compound; symmetry; system; method; remark; result
orthorhombic Mo₃V; No. 71; (010) face, d_slab = 10.9 Å; HSE12s; -; near-Fermi-level density of states (DOS, window half-width ≈ 0.2 eV) 0.618 states/eV per atom
trigonal Ni₂RhTe₆; No. 162; (101̄0) face, d_slab = 5.8 Å; HSE06 hybrid DFT; -; near-Fermi-level density of states (DOS, window half-width ≈ 0.2 eV) 0.591 states/eV per atom
Pt2Ag3; I4/mmm; -; mBEEF; -; near-Fermi-level density of states (DOS, window half-width ≈ 0.2 eV) 0.444 states/eV per atom
orthorhombic FeRuSi; No. 63; (100) face, d_slab = 7.6 Å; HSE06 hybrid DFT; -; "near-Fermi-level density of states (DOS, window half-width ≈ 0.2 eV) 0.260 states/eV per atom; spin polarization near the Fermi level 22.87 %; largest local magnetic moment (spin contribution) 3.258 Bohr magnetons"
CuGaGe; F-43m; (110) surface, 6.1 Å film; r2SCAN+SOC; -; near-Fermi-level density of states (DOS, window half-width ≈ 0.2 eV) 0.496 states/eV per atom
hexagonal GaPd₂Sr; No. 194; -; r2SCAN meta-GGA; -; near-Fermi-level density of states (DOS, window half-width ≈ 0.2 eV) 0.431 states/eV per atom
NbV4Mn5; P4/mmm; (110) surface, 4.1 Å film; r2SCAN meta-GGA; doubtful; "near-Fermi-level density of states (DOS, window half-width ≈ 0.2 eV) 0.899 states/eV per atom; spin polarization near the Fermi level -27.51 %; largest local magnetic moment (spin contribution) 3.221 Bohr magnetons"
orthorhombic Ir₃Zn; No. 44; (100) face, d_slab = 5.4 Å; r2SCAN meta-GGA; -; near-Fermi-level density of states (DOS, window half-width ≈ 0.2 eV) 1.045 states/eV per atom